compound; symmetry; system; method; remark; result
SrPtGa; P63/mmc; -; SevenNet-l3i5 (machine-learned potential); -; lowest zone-center optical phonon frequency (negative if imaginary) 41.94 cm-1
Mg6IrRh2Cu3; C2/m; at 3 GPa; PET-OMAD-S (machine-learned potential); -; lowest zone-center optical phonon frequency (negative if imaginary) 48.30 cm-1
lanthanum yttrium oxide La2YO3; P-3m1, no. 164; -1.2% biaxial strain in the (0001) plane; DFT (PBEsol); -; lowest zone-center optical phonon frequency (negative if imaginary) 105.3 cm-1
Sr-Cu-Pb compound SrCuPb; P6_3/mmc, no. 194; -; DFT (PBEsol); -; lowest zone-center optical phonon frequency (negative if imaginary) 46.92 cm-1
rubidium lithium cadmium oxide RbLiCdO2; C2/m, no. 12; -; MACE-MPA-0+D3(BJ) (machine-learned potential); -; lowest zone-center optical phonon frequency (negative if imaginary) 47.11 cm-1
gallium tin telluride Ga2SnTe4; C2/m, no. 12; -; DFT (r2SCAN); doubtful: this method may have relaxed the cell to another structure than the given one; lowest zone-center optical phonon frequency (negative if imaginary) 28.12 cm-1
SnGe4SSe4; R3m; -2% uniaxial strain along [0001]; DFT (r2SCAN); -; lowest zone-center optical phonon frequency (negative if imaginary) 37.14 cm-1
cobalt gallium germanide Co4Ga3Ge; P4/mmm, no. 123; -; PET-OMat-S (machine-learned potential); -; lowest zone-center optical phonon frequency (negative if imaginary) 73.16 cm-1
Sc-Zr-Ru-Co compound ScZrRuCo; F-43m, no. 216; -; DFT-LDA; -; lowest zone-center optical phonon frequency (negative if imaginary) 176.7 cm-1
ruthenium metal (Ru); -; +3% uniaxial strain along [0001], other dimensions held; DFT-LDA; -; lowest zone-center optical phonon frequency (negative if imaginary) 187.6 cm-1
lanthanum scandium aluminum nitride LaSc2AlN4; R3m, no. 160; -; DFT (PBEsol); -; lowest zone-center optical phonon frequency (negative if imaginary) 45.90 cm-1
Ir-Rh-Zn compound IrRh2Zn; Cmmm, no. 65; -; HSE12; -; lowest zone-center optical phonon frequency (negative if imaginary) 71.42 cm-1
copper indium tin sulfide CuInSnS4; I-4, no. 82; -; DFT (PBEsol); -; lowest zone-center optical phonon frequency (negative if imaginary) 79.34 cm-1
germyl chloride (GeH3Cl); Cmc2_1, no. 36; at 1.5 GPa; PET-OMat-S+D3(BJ) (machine-learned potential); -; lowest zone-center optical phonon frequency (negative if imaginary) 50.93 cm-1
CaNbNO2; P4mm; -; DFT (PBEsol); -; "lowest zone-center optical phonon frequency (negative if imaginary) 124.0 cm-1; mean electronic dielectric constant ε∞ 5.398; direction-averaged n(0) 2.323"
ordered Cd0.5Hg0.5S; C2, no. 5; -1.2% biaxial strain in the (010) plane; DFT (PBEsol); -; lowest zone-center optical phonon frequency (negative if imaginary) 32.28 cm-1
barium nickel rhodium phosphide BaNiRhP2; I-4m2, no. 119; -; MACE-MPA-0 (machine-learned potential); -; lowest zone-center optical phonon frequency (negative if imaginary) 68.85 cm-1
cadmium mercury zinc selenide CdHgZn2Se4; P3m1, no. 156; +6.75% shear strain between [11-20] and [1-100]; DFT (PBEsol); -; lowest zone-center optical phonon frequency (negative if imaginary) 21.19 cm-1
La-Au-Al compound La2AuAl7; P4mm, no. 99; -; HISS; -; lowest zone-center optical phonon frequency (negative if imaginary) 62.84 cm-1
SbTe2; C2/m, no. 12; -; PET-OMAD-S+D3(BJ) (machine-learned potential); -; lowest zone-center optical phonon frequency (negative if imaginary) 18.97 cm-1
monoclinic lithium manganese dioxide; C2/m, no. 12; -; hybrid DFT (HSE06); not the ground state; lowest zone-center optical phonon frequency (negative if imaginary) 86.90 cm-1
delafossite ScCuO2; R-3m; -3.6% uniaxial strain along [0001]; DFT (r2SCAN); -; "lowest zone-center optical phonon frequency (negative if imaginary) 129.7 cm-1; directionally averaged lattice thermal conductivity κL at room temperature 16.68 W/(m K); κ_lat ⊥ c at room temperature 17.74 W/(m K); c-axis κ_lat at room temperature 14.57 W/(m K); mean phonon thermal conductivity κph at room temperature, excluding phonon-isotope scattering 16.88 W/(m K)"
ordered Zr0.5Ti0.5Te2; C2/m, no. 12; at 1 GPa; rVV10; -; lowest zone-center optical phonon frequency (negative if imaginary) 59.95 cm-1
Ge2Sn4SiC; Amm2; +1.6% uniaxial strain along [100]; PET-MAD-S 1.6 (machine-learned potential); -; lowest zone-center optical phonon frequency (negative if imaginary) 47.99 cm-1
Ba3In2As3P; C2; at 1 GPa; DFT (r2SCAN); -; lowest zone-center optical phonon frequency (negative if imaginary) 42.28 cm-1
tetragonal potassium niobium oxide; -; +2% uniaxial strain along [001]; hybrid DFT (HSE06); -; lowest zone-center optical phonon frequency (negative if imaginary) -68.53 cm-1
Ca-Mg-Zn-Al compound CaMgZnAl; F-43m, no. 216; at 3 GPa; DFT (r2SCAN); -; lowest zone-center optical phonon frequency (negative if imaginary) 127.1 cm-1
ordered In0.2Al0.8P; R3m, no. 160; -; PET-OMAD-S (machine-learned potential); -; "lowest zone-center optical phonon frequency (negative if imaginary) 47.86 cm-1; directionally averaged lattice thermal conductivity κL at room temperature 29.65 W/(m K); κ_lat ⊥ c at room temperature 37.93 W/(m K); mean phonon thermal conductivity κph at room temperature, excluding phonon-isotope scattering 29.69 W/(m K)"
ordered In0.625Al0.375As; R3m, no. 160; -; DFT (r2SCAN); -; "lowest zone-center optical phonon frequency (negative if imaginary) 26.06 cm-1; directionally averaged lattice thermal conductivity κL at room temperature 16.03 W/(m K); κ_lat ⊥ c at room temperature 18.82 W/(m K); c-axis κ_lat at room temperature 10.44 W/(m K); mean phonon thermal conductivity κph at room temperature, excluding phonon-isotope scattering 16.05 W/(m K)"
Hf-Zr-Cu compound HfZrCu; P4/mmm, no. 123; -; DFT (PBEsol); -; "lowest zone-center optical phonon frequency (negative if imaginary) 65.99 cm-1; 300 K lattice-scattering resistivity in the basal plane 28.48 μΩ-cm; phonon-induced electrical resistivity in the c direction at room temperature 39.01 μΩ-cm; electron-phonon coupling constant λ 0.352; electronic mean free path ℓ at room temperature 6.505 nm"
D019 Ni3Sn; -; -; BEEF-vdW; -; lowest zone-center optical phonon frequency (negative if imaginary) 94.07 cm-1
2H-vanadium(IV) telluride; -; -; rVV10; -; lowest zone-center optical phonon frequency (negative if imaginary) 21.23 cm-1